{"compound": "Al2 Ni1 Zn1", "space_group": "P2₁/m", "method": "DFT (PBE)", "shortest distance from Ni to its first shell of neighbours [Å]": 2.417, "longest distance from Ni to its first shell of neighbours [Å]": 2.924}
{"compound": "Co4 Ni1 Rh1", "space_group": "Cm", "method": "DFT (PBE)", "shortest distance from Ni to its first shell of neighbours [Å]": 2.456, "longest distance from Ni to its first shell of neighbours [Å]": 2.575}
{"compound": "Fe1 Mn2 Ni1", "space_group": "P2/m", "method": "DFT (PBE)", "remark": "doubtful", "shortest distance from Ni to its first shell of neighbours [Å]": 2.506, "longest distance from Ni to its first shell of neighbours [Å]": 2.527}
{"compound": "Co1 Ni1 Si2", "space_group": "P2₁", "method": "DFT (PBE)", "shortest distance from Ni to its first shell of neighbours [Å]": 2.358, "longest distance from Ni to its first shell of neighbours [Å]": 2.762}
{"compound": "RuNi3Ge3Si", "space_group": "Pm", "method": "DFT (PBEsol)", "shortest distance from Ni to its first shell of neighbours [Å]": 2.273, "longest distance from Ni to its first shell of neighbours [Å]": 2.870}